Simulation summary

Within r2SCAN+rVV10, a (1 0 0)-oriented surface of tetragonal LaAuSb2 (space group P4/nmm) (outermost layer LaAuSb2, subsurface LaAuSb2) is found to have a Δz of surface La (positive away from the slab center) of -0.20 Å and a Δz of surface Au (positive away from the slab center) of -0.31 Å.
A (0 1 3)-oriented surface of orthorhombic ZnMoTeO6 (space group P21212) (outermost layer half a layer of O, subsurface half a layer of Te, O (out of ZnO2), half a layer of O, Mo, O, O, half a layer of O, ZnO (out of ZnO2), half a layer of Te, ZnO2, half a layer of O and Mo) was studied in r2SCAN+rVV10, where its Δz of surface O (positive away from the slab center) equals -0.13 Å.
A (10-11)-oriented surface of rhombohedral YCo3 (space group R-3m) (outermost layer half a layer of Y, subsurface Co) was studied in r2SCAN, where its Δz of surface Y (positive away from the slab center) equals -0.35 Å.
Within r2SCAN, the (010) surface of Y3Si (space group Pnma) (ending in Y over YSi) is found to have a Δz of surface Y (positive away from the slab center) of -0.12 Å.
Within r2SCAN+rVV10, the (103) surface of Ba2Zn (space group I4/mmm) (ending in Ba over Zn) is found to have a Δz of surface Ba (positive away from the slab center) of -0.02 Å.
A (2 0 1)-oriented surface of orthorhombic Mn2SnS4 (space group Cmmm) (outermost layer Mn2SnS4, subsurface Mn2SnS4) was studied in r2SCAN, where its Δz of surface Sn (positive away from the slab center) equals -0.19 Å and its Δz of surface Mn (positive away from the slab center) equals -0.21 Å.
Within r2SCAN, a (1 1 1)-oriented surface of zincospiroffite (Zn2Te3O8) (outermost layer Te, subsurface ZnO3) is found to have a Δz of surface Te (positive away from the slab center) of 0.00 Å.
Within r2SCAN+rVV10, a (1 0 -1)-oriented surface of monoclinic C6H12N2O6P2Zn2 (space group P21/c) (outermost layer H, subsurface half a layer of C, N and OH) is found to have a Δz of surface H (positive away from the slab center) of 0.17 Å.
A (0001)-oriented surface of hexagonal BaGaGe (space group P63/mmc) (outermost layer half a layer of Ba, subsurface Ge) was studied in r2SCAN, where its Δz of surface Ba (positive away from the slab center) equals -0.27 Å.
A (1 0 0)-oriented surface of cubic manganese hexafluorotitanate (space group Fm-3m) (outermost layer F, subsurface MnTiF4) was studied in r2SCAN+U, where its Δz of surface F (positive away from the slab center) equals 0.02 Å.
The (110) surface of AsSe2 (space group C2/m) (ending in As over AsSe) was studied in r2SCAN+rVV10, where its Δz of surface As (positive away from the slab center) equals -0.33 Å.
A (10-14)-oriented surface of rhombohedral perovskite LaCuO3 (outermost layer O, subsurface LaCuO) was studied in r2SCAN, where its Δz of surface O (positive away from the slab center) equals -0.23 Å.